Computed values

Compound; Space group; System; Theory; Remark; Result
BaVO3Cl; Pnma; I substituting for Cl, 1 in 8; r²SCAN+rVV10; doubtful: it includes the strain energy of another functional's geometry; ΔE_sub 1.72 eV
orthorhombic Cu2GeSe3; -; (0 1 0) surface plane, slab thickness = 5.8 Å; r2SCAN; -; density of states within about 0.2 eV of the Fermi energy 0.159 states/eV per atom
Ru5Co2; R-3m; (11-20) surface plane, slab thickness = 6.6 Å; r2SCAN; -; work function Φ 4.45 eV
Hf5NbFe4; P4/mmm; -; TM; doubtful: it includes the strain energy of another functional's geometry; enthalpy of formation -0.24 eV atom⁻¹
Ag3AsS4; Pmn21; Cd substituting for Ag (site 2 of 2), 1 in 12; PBEsol; -; "computed largest spacing between adjacent energy levels near the Fermi level 0.912 eV; computed gap between the highest occupied and lowest unoccupied levels 0.000 eV"
V2WFe; Fm-3m; -; r2SCAN; -; mean atomic volume 13.0 Å³/atom
3R beta-CuCNS; -; vanadium at the Cu position, dopant: V, 6.25%; LDA+U; -; "net magnetic moment of the simulation cell (spin only) 4.002 Bohr magnetons; maximum spin magnetic moment on a single atom 2.845 Bohr magnetons"
Mg2Cd3S2Se3; Cm; -; MACE-MPA-0+D3(BJ) (machine-learned potential); -; enthalpy of formation -0.91 eV atom⁻¹
Cd3HgZnS5; R3m; -; HSE06; -; "lattice constant a 4.098 Å; unit-cell edge length c 50.45 Å; mass per unit volume 5.184 g/cm^3; mean nearest-neighbor separation 2.488 Å; minimum nearest-neighbour distance 2.342 Å"
InNbO4; P2/c; Re at the Nb position, 1 in every 4 substituted; optB88-vdW; doubtful: it includes the strain energy of another functional's geometry; ΔE_sub 5.46 eV
GaAl2P2Sb; I-4m2; -; PBEsol; -; "computed largest spacing between adjacent energy levels near the Fermi level 0.925 eV; computed gap between the highest occupied and lowest unoccupied levels 0.925 eV"
TaCuAl2; P4/mmm; neutral Cu antisite on the Al site, 32-atom host supercell; r2SCAN; -; density of states within about 0.4 eV of the Fermi energy 0.292 states/eV per atom
Cs2SnZn2Te4; P-1; neutral Sn interstitial, 27-atom host supercell; HSE06; -; "computed largest spacing between adjacent energy levels near the Fermi level 0.683 eV; computed gap between the highest occupied and lowest unoccupied levels 0.683 eV"
Ta2Nb2Ru; I4/mmm; Sc at the Ta position, 1 in every 10 substituted; HSE06; -; ΔE_sub 0.28 eV
InAl2N3; Cc; (0 1 0) surface plane, slab thickness = 14.6 Å; SG4; -; computed bandgap energy 1.44 eV
Na2MoWIn4F12; I4/mmm; -; PET-OMat-S (machine-learned potential); -; mean atomic volume 17.2 Å³/atom